Calculated properties

formula; space group; case; method; result
KBaRhMoO₆(110) surface; No. 216; -; DFT-r2SCAN; work function φ 5.18 eV
TiNb₁₂Se₂₅; No. 6; -; r2SCAN+rVV10; area-normalized exfoliation energy 6.9 meV Å⁻²
Lu₃Co₃₄Ga₃₃; No. 83; -; DFT-r2SCAN; "density 9.39 g/cc; E_hull (compound itself excluded from the hull) 79 meV/atom; energy of cohesion 3.99 eV/atom; DOS at the Fermi level 0.32 per eV per atom"
ZnIn₂GeP₄(102) surface; No. 121; slab: large; the study of adsorption in HSE06 (starting from r2SCAN+rVV10's structures); ΔE_H* (HSE06) -0.35 eV
MgC₂; No. 136; -; DFT-r2SCAN; "interband spacing to the next-higher band at the electron band edge 2.84 eV; smallest separation ΔE_min to the next band for near-edge hole states 0.00 eV; lowest hole effective mass in any crystal direction 1.16 mₑ; hole effective mass in the heaviest direction 1.79 mₑ; absolute VBM offset between spin channels 0.00 eV; splitting between the top two valence bands at the VBM 0.00 eV"
HfTaC2; R-3m; -; DFT-r2SCAN; bulk modulus 294 GPa
MgCdGe2N4; Pc; (010) surface, against: water; r2SCAN+rVV10; "ionization potential (semilocal DFT) 5.88 eV; χ (semilocal DFT) 3.71 eV"
natrotantite (Na₂Ta₄O₁₁); -; non-spin-polarized; r2SCAN+U; "shear modulus G 58 GPa; Young's modulus 156 GPa"
Cu₃TaSeS₃; No. 160; nickel-on-copper substitution (Ni_Cu); the study of a defect (r2SCAN, against HSE06's band edges); defect formation energy at mid-gap under the most favorable growth conditions 0.42 eV
Zr3As; P42/n; (111) surface; DFT-r2SCAN; surface energy σ 1.75 J m-2
CaY₃Si₈CN₁₃; No. 143; -; DFT-r2SCAN; mean atomic volume 11.6 Å³ per atom
KCuZrSe₃; No. 63; -; DFT-r2SCAN; "shear modulus G 23 GPa; Young's modulus 56 GPa"